Relaxed structures from a DFT study of the aqueous equilibrium [Ru(C2H4NO2)(H2O)4]⁺ ⇌ [Ru(C2H4NO2)(OH)(H2O)3] + H⁺; ligand, in any protonation state: glycinate

They can include metastable forms and fragments. Learned potentials proposed many of the starting structures.

A dissolved species (2 C, 11 H, 1 N, 6 O and 1 Ru atoms, singlet), relaxed in B3LYP-D4 in a continuum of water:
21
pbc="F F F"
Ru 0.118 0.388 0.387
N 0.107 -1.551 -0.394
C -0.813 -1.594 -1.555
C -0.921 -0.233 -2.24
O -0.589 0.789 -1.54
O -1.352 -0.165 -3.409
H -0.166 -2.273 0.278
H 1.052 -1.805 -0.699
H -1.822 -1.843 -1.192
H -0.523 -2.361 -2.288
O 0.81 -0.137 2.386
O 2.15 0.622 -0.466
O 0.059 2.492 1.053
O -1.763 0.188 1.253
H 1.263 0.584 2.855
H 0 -0.3 2.902
H 2.755 1.155 0.073
H 2.125 1.071 -1.327
H -0.827 2.704 1.392
H 0.658 2.682 1.794
H -2.321 -0.412 0.739

A dissolved species (2 C, 13 H, 1 N, 7 O and 1 Ru atoms, singlet), relaxed in B3LYP-D4 in a continuum of water:
24
pbc="F F F"
Ru -0.734 -0.031 -0.325
N 0.852 1.138 0.428
C 2.222 0.598 0.288
C 2.295 -0.801 0.912
O 1.918 -0.916 2.114
O 2.689 -1.754 0.184
H 0.83 2.063 -0.014
H 0.679 1.319 1.423
H 2.955 1.249 0.795
H 2.473 0.552 -0.779
O -0.835 1.083 -2.071
O -2.044 1.34 0.697
O 0.491 -1.414 -1.443
O -0.723 -1.298 1.493
O -2.424 -1.2 -1.12
H -0.397 1.939 -1.963
H -2.908 0.953 0.917
H -2.251 2.105 0.134
H 1.358 -1.641 -1.029
H 0.709 -0.999 -2.295
H 0.164 -1.239 1.922
H -1.352 -0.987 2.162
H -3.177 -1.274 -0.512
H -2.791 -0.785 -1.919

A dissolved species (2 C, 11 H, 1 N, 6 O and 1 Ru atoms, singlet), relaxed in B3LYP-D4 in a continuum of water:
21
pbc="F F F"
Ru 0.334 0.438 0.231
N -0.029 -1.61 0.032
C -1.075 -1.807 -0.999
C -2.018 -0.608 -1.08
O -1.574 0.503 -0.613
O -3.137 -0.739 -1.614
H 0.794 -2.165 -0.214
H -0.358 -1.988 0.926
H -0.585 -1.888 -1.982
H -1.653 -2.728 -0.836
O 1.29 0.725 -1.594
O 2.325 0.279 1.12
O -0.627 0.227 2.218
O 0.716 2.615 0.188
H 0.68 0.549 -2.324
H 2.616 1.105 1.542
H 2.995 0.105 0.437
H -0.151 0.675 2.934
H -1.518 0.612 2.234
H 1.05 2.528 -0.733
H -0.075 3.172 0.127

A dissolved species (2 C, 11 H, 1 N, 6 O and 1 Ru atoms, singlet), relaxed in B3LYP-D4 in a continuum of water:
21
pbc="F F F"
Ru 0.3 -0.34 -0.277
N 0.235 1.087 1.245
C -1.171 1.487 1.485
C -2.152 0.389 1.076
O -1.711 -0.508 0.272
O -3.325 0.429 1.497
H 0.619 0.661 2.095
H 0.799 1.924 1.077
H -1.4 2.362 0.857
H -1.348 1.774 2.532
O 1.066 -1.677 1.122
O 2.453 -0.235 -0.619
O 0.209 -1.904 -1.827
O -0.381 1.166 -1.752
H 0.832 -2.584 0.879
H 2.752 -0.597 -1.469
H 2.605 -0.949 0.04
H 0.977 -1.894 -2.422
H 0.208 -2.796 -1.443
H -1.341 1.306 -1.694
H -0.226 0.9 -2.672

A dissolved species with 12 outer waters (2 C, 35 H, 1 N, 18 O and 1 Ru atoms, singlet), relaxed in B3LYP-D4 in a continuum of water:
57
pbc="F F F"
Ru 0.892 -0.065 -0.186
N 1.09 -1.898 -1.187
C 0.182 -1.904 -2.356
C -0.171 -0.501 -2.831
O 0.119 0.47 -2.043
O -0.766 -0.346 -3.919
H 0.902 -2.734 -0.62
H 2.054 -1.993 -1.514
H -0.769 -2.374 -2.064
H 0.589 -2.482 -3.198
O 1.65 -0.677 1.79
O 2.908 0.423 -0.893
O 0.678 1.985 0.618
O -1.039 -0.582 0.504
H 1.492 0.064 2.424
H 1.045 -1.399 2.099
H 3.556 -0.025 -0.295
H 3.071 1.396 -0.811
H -0.165 2.365 0.299
H 0.673 1.986 1.608
H -1.616 -0.924 -0.203
O 0.365 -4.382 0.469
H 0.069 -3.745 1.165
H 1.181 -4.771 0.819
O 4.232 -1.043 0.964
H 3.369 -0.994 1.439
H 4.873 -0.612 1.549
O -3.288 -1.303 -1.293
H -3.872 -0.989 -0.567
H -3.26 -0.545 -1.918
O -2.541 1.3 1.321
H -1.9 0.549 1.006
H -2.411 1.998 0.656
O 2.861 3.112 -0.572
H 2.05 2.887 -0.056
H 3.476 3.498 0.071
O -3.118 0.933 -3.034
H -2.767 1.588 -2.401
H -2.314 0.589 -3.482
O -1.711 1.493 3.88
H -2.04 2.301 4.302
H -2.066 1.515 2.951
O -4.751 -0.226 0.861
H -4.022 0.418 1.054
H -5.502 0.317 0.577
O 0.899 1.514 3.256
H -0.036 1.524 3.6
H 1.423 2.069 3.853
O -0.39 -2.391 2.153
H -0.963 -2.419 2.932
H -0.779 -1.682 1.505
O 3.087 -0.431 -3.527
H 4.028 -0.5 -3.742
H 3.066 -0.114 -2.595
O -1.464 2.529 -1.177
H -0.878 1.862 -1.611
H -1.282 3.365 -1.63
